Calculated properties

| Crystal | Space group | Functional | Net magnetic moment [μB/atom] |
|---|---|---|---|
| CaCuAl | P-6m2 | GGA-PBEsol | 0.00 |
| Ag1 O3 Ta1 | R$\bar{3}$c | r2SCAN meta-GGA | 0.00 |
| TlTiS2 | R-3m | r2SCAN meta-GGA | 0.00 |
| Ba1 Ge1 Hg1 Se4 | Ama2 | r²SCAN+rVV10 | 0.00 |
| Li1 Mn1 Se2 | P$\bar{6}$m2 | r2SCAN meta-GGA | 1.03 |
| Li1 Mg2 Tl5 | R$\bar{3}$m | r2SCAN meta-GGA | 0.00 |
| F2 K1 N3 P2 | Pnc2 | r2SCAN meta-GGA | 0.00 |
| C2 Cs1 Pt1 Rb1 | P$\bar{3}$m1 | r²SCAN+rVV10 | 0.00 |
| S2 Sb1 Tl1 | Pm | rev-vdW-DF2 | 0.00 |
| alpha-PbF2 | Pnma | r2SCAN meta-GGA | 0.00 |
| Cd2 La1 | Imma | r2SCAN meta-GGA | 0.00 |
| Cu1 Li1 Pt2 | P$\bar{3}$m1 | r2SCAN meta-GGA | 0.00 |
| Bi2 Pb1 Po2 | P$\bar{3}$m1 | r²SCAN+rVV10 | 0.00 |
| K2 O6 Te1 Ti1 | Fm$\bar{3}$m | r2SCAN meta-GGA | 0.00 |
| Cd1 F2 O1 Zn1 | R3m | rev-vdW-DF2 | 0.00 |
| Al1 O4 Rb1 Ti1 | Pmm2 | r2SCAN meta-GGA | 0.00 |
| Hf6FeSb2 | P-62m | r2SCAN meta-GGA | 0.16 |
| Mg1 Na1 Sb1 | P4/nmm | r2SCAN meta-GGA | 0.00 |
| Ga1 Ge1 Na1 O4 | I$\bar{4}$ | r2SCAN meta-GGA | 0.00 |
| Ni1 O2 Sr1 | Cmcm | r2SCAN meta-GGA | 0.00 |
| N4 Na1 Ti3 | Cmmm | r2SCAN meta-GGA | 0.00 |
| B1 Cs3 P2 | C2/c | r²SCAN+rVV10 | 0.00 |
| Ca1 Ge12 Pt4 | Im$\bar{3}$ | r2SCAN meta-GGA | 0.00 |
| Cs2Cu2TiTe4 | C222 | r²SCAN+rVV10 | 0.00 |